formula	space group	system	method	remark	surface energy [J/m2]
(11-20) Y4ZnC2Bi surface	P-6m2	3.6 Å film	HSE	doubtful: it includes the strain energy of another functional's geometry	0.88
(100) RuAl8 surface	I4/mmm	12.6 Å film	r²SCAN+SOC	-	1.05